r2SCAN+rVV10 run on free-standing ZrO₂ slab (parent phase: tetragonal P42/nmc, orientation: (110), cation layers: 8), indices referred to a 3.6 × 3.6 × 5.2 Å cell, in-plane lattice parameters optimized, as-cut areas used, clean surfaces (remark: not checked against measurements; the k-mesh can miss a band edge) finished: electron affinity (from the bulk band edge, mean of both faces) = 3.60 eV
r2SCAN+rVV10 run on vacuum-separated HfO₂ (001) slab containing 6 cation layers and constructed from the monoclinic structure (space group P21/c), 1 × (O → NH) per face per cell, cell area 26 Å² (remark: not checked against measurements; sensitive to the arrangement of H; the k-mesh can miss a band edge) finished: electron affinity (from the bulk band edge, mean of both faces) = 2.21 eV
HSE06 on r2SCAN+rVV10 geometries run on a free-standing (110) film of 6 cation layers cut from tetragonal (P42/nmc) Hf0.5Zr0.5O2, indexed on a 3.6 × 3.6 × 5.2 Å cell, Hf and Zr in alternate planes, with 2 H2O taken up on each face per 26 Å² cell (remark: not checked against measurements; it may have no barrier to the lower form; sensitive to the arrangement of H; only metastable; the k-mesh can miss a band edge) finished: electron affinity (from the bulk band edge, mean of both faces) = 0.81 eV